Calculated properties

With SevenNet-0 (machine-learned potential), we obtain for a neutral O vacancy in BaZnBO3F (space group P-6) (28-atom cell, from the pure elements) a defect formation enthalpy ΔH_f of 5.43 eV. With HSE06@PBE, we obtain for the (11-20) face of NaBiF4 (sodium bismuth fluoride) (space group R-3m) (8.0 Å thick) an EA of 1.75 eV. Calculations on ZnWO4 (zinc tungstate) (space group C2/c) with HSE06@PBE yield a computed smallest valence-to-conduction band gap at the same k-point of 5.322 eV. With PBEsol, we obtain for the (101) surface of TiNiSi4 (space group P4/mmm) (12.6 Å film) a surface energy γ of 1.60 J m⁻². Calculations on the (100) surface of MgTaNbO6 (space group P-421m) (4.7 Å film) with PBEsol yield an EA of 4.90 eV. Calculations on a (11-20)-oriented ZrNbCN surface (space group R3m) (9.6 Å thick) with PBEsol yield a work function Φ of 3.27 eV. With PBEsol, we obtain for a (1 0 0)-oriented TiAu3 surface (space group I4/mmm) (8.5 Å thick) a magnetization M of 0.07 Bohr magnetons per atom. Calculations on a (1 1 0)-oriented zinc blende cadmium(II) sulfide surface (10.5 Å thick) with PBE yield a computed bandgap energy of 1.55 eV. In experiments on bulk CdS (cubic, F-43m), the band gap is 2.41 eV. Calculations on Zr_{Hf} in C15 HfW2 (space group Fd-3m) (substituted fraction x = 1/8) with r2SCAN yield an electronic DOS in a window of about ±0.4 eV centered on the Fermi energy of 0.415 states/eV per atom. With SevenNet-0 (machine-learned potential), we obtain for the (11-20) surface of GeC5 (space group P3m1) (5.5 Å film) a surface energy γ of -1.95 J m⁻². Calculations on YScIn2N4 (space group Cm) with PET-OMAD-S (machine-learned potential) yield a bulk modulus B_0 of 171 GPa. Calculations on a (1 1 1)-oriented B32 LiZn surface (17.8 Å thick) with PBE yield an average distance from each atom to its closest neighbor of 2.621 angstrom, a slab thickness d between the centres of the outermost atoms of 16.91 angstrom and a min. internuclear distance of 2.569 angstrom. With r2SCAN, we obtain for a (1 0 0)-oriented ordered Zr0.5Ti0.5O2 surface (space group Pmn21) (5.8 Å thick) an EA of 3.27 eV. With PBE+D3(BJ), we obtain for Cl_{S} (site 2 of 2) in ordered InSe0.5S0.5 (space group R3m) (substituted fraction x = 1/8) (remark: doubtful: the moment doesn't fit the electron count, so bands are partly filled on this k-mesh) a total magnetic moment per cell of 0.558 Bohr magnetons and a maximum local spin moment of 0.052 Bohr magnetons. Calculations on MgCd4ZnSe3S3 (space group Pm) with BLYP (remark: doubtful: it includes the strain energy of another functional's geometry) yield a heat of formation of -0.85 eV atom⁻¹. With optB88-vdW, we obtain for a neutral W vacancy (next to 6 Se) in W2SSe3 (space group P3m1) (24-atom cell) (remark: doubtful: the moment doesn't fit the electron count, so bands are partly filled on this k-mesh) a computed energy separation between the highest filled and lowest empty states of 0.000 eV.